DFT results

Compound	Symmetry	Case	Theory	Remark	Result
ReMgN₃	Cc	-	DFT-r2SCAN	-	energy of formation -0.34 eV/atom
CdBa₂	I4/mmm	-	rev-vdW-DF2	-	energy of formation -0.26 eV/atom
ThSnC3	P-3m1	-	DFT-r2SCAN	-	highest vibration at Γ, without the longitudinal shift 1546 cm⁻¹; lowest optical vibration 64 cm⁻¹; root-mean-square frequency of the vibrations 751 cm⁻¹
Ca2Y5As5	I4/mmm	-	a learned potential, which relaxed it where DFT didn't	-	volume, as a learned potential alone relaxes it 27.60 Å³ per atom; formation energy, as a learned potential alone relaxes it -1.441 eV per atom; energy above rivals, as a learned potential alone relaxes it 38 meV per atom
In₂BaTe₄	Ama2	-	r²SCAN+rVV10	-	hole mass in the heaviest direction 2.28 mₑ; holes' distance to the next band at their edge 0.09 eV; electrons' least distance to the next band, among the states near their edge 0.76 eV; holes' least distance to the next band, among the states near their edge 0.00 eV
Ba2W3As3	P-6m2	-	r²SCAN+rVV10	-	density 9.07 g/cm³; energy above competing phases 67 meV/atom; cohesive energy 5.50 eV/atom; states at Fermi level 0.14 per eV per atom
KAuI₄O₁₂	P1	-	r²SCAN+rVV10	-	volume 15.6 Å³/atom
Zn₂SrBaO₄	Amm2	-	TASK	-	theoretical excess of the least direct gap over the band gap in TASK 0.00 eV
GaNaSeS	Fmmm	-	DFT-r2SCAN	-	electronic permittivity 5.41
Cd(NO3)Br	P1	-	r²SCAN+rVV10	-	volume 15.9 Å³/atom
BeLi₂F₄	Pnma	-	r²SCAN+rVV10	without LO-TO splitting	top optical phonon 917 cm-1
AlPtY	P-62m	-	DFT-r2SCAN	-	net moment 0.00 μB/atom
Y2Zr3O9	P1	-	DFT-r2SCAN	-	theoretical least direct gap 4.63 eV
Cu₂RbSi	P-6m2	-	DFT-r2SCAN	-	density 4.27 g/cm³; energy above competing phases 41 meV/atom; cohesive energy 3.34 eV/atom; states at Fermi level 0.43 per eV per atom
Sn2SbTe	P4/mmm	wavelength: 633, thickness: 10	PBEsol, from the optical spectrum	-	plasma energy of the free electrons 6.25 eV
Mo₂BaP₂	I4/mmm	-	DFT-r2SCAN	-	volume 20.9 Å³/atom
Ca2InN	Cmcm	wavelength: 633, thickness: 10	PBEsol, from the optical spectrum	-	plasma energy of the free electrons 2.88 eV
InPtPa	P-62m	-	DFT-r2SCAN	-	net moment 0.33 μB/atom
Sn₂ZrHfO₈	P2	-	DFT-r2SCAN	-	density-of-states mass of the electrons 0.43 mₑ; electron mass in the lightest direction 0.43 mₑ; electron mass in the heaviest direction 0.46 mₑ; electrons' distance to the next band at their edge 1.42 eV; density-of-states mass of the holes 10.38 mₑ; hole mass in the lightest direction 3.36 mₑ
AgYS₂	Pnma	-	DFT-r2SCAN	-	volume 22.8 Å³/atom
Sc2MgRu	P4/mmm	-	DFT-r2SCAN	-	phonon-limited resistivity at 300 K 15.0 μΩ cm
Pb2Sb2Te5	P-3m1	-	r²SCAN+rVV10	-	density 7.17 g/cm³; energy above competing phases 10 meV/atom; cohesive energy 2.98 eV/atom
NiY₃	Cmcm	-	DFT-r2SCAN	-	mean ε2 of the transitions between bands from 800 to 2500 nm 32.6; mean absorption of a small sphere in water from 700 to 1350 nm 6.7 μm² per μm³; mean absorption of a small sphere in water from 400 to 700 nm 19.1 μm² per μm³
Tl2IBr	Amm2	-	DFT-HSE06	-	theoretical band gap 2.46 eV
La3InO6	Cmc21	-	DFT-r2SCAN	-	electronic permittivity 4.21; lowest optical vibration at Γ 57 cm⁻¹; highest vibration at Γ, with the longitudinal shift 610 cm⁻¹; mean frequency of the polar vibrations 201 cm⁻¹
InLa₂Ge₂	P4/mbm	-	DFT-r2SCAN	-	bulk modulus 61 GPa
Tl4Sn3Se5	P1	-	DFT-HSE06	-	theoretical band gap 1.07 eV
rhombohedral ScCuO₂	-	-	DFT-r2SCAN	-	static permittivity 12.5
Ti₃BaS₆	R-3	-	DFT (LDA)	-	density 3.56 g/cm³; states at Fermi level 0.50 per eV per atom
K₃LuB₂O₆	P-3m1	-	DFT-r2SCAN	-	density 3.88 g/cm³; energy above competing phases -34 meV/atom; cohesive energy 5.71 eV/atom
Ga₂Te₃	Cc	-	DFT-r2SCAN	-	volume 32.1 Å³/atom
Ac₂La₄O₆Te₃	I4/mmm	temperature: 300	DFT-r2SCAN	-	lattice thermal conductivity in its best direction at 300 K by the Boltzmann equation in r2SCAN 8.42 W/(m K); lattice thermal conductivity in r2SCAN at 300 K in the worst direction 2.05 W/(m K); ratio of the lattice thermal conductivity in r2SCAN at 300 K in the best direction to that in the worst 4.1; mean lattice thermal conductivity with one isotope of each element at 300 K by the Boltzmann equation in r2SCAN 6.42 W/(m K); mean width of the phonons, as a share of their frequency, in r2SCAN at 300 K 1.5 %; share of the heat-carrying phonons' scattering that is by four-phonon collisions at 300 K by the Boltzmann equation in r2SCAN 13 %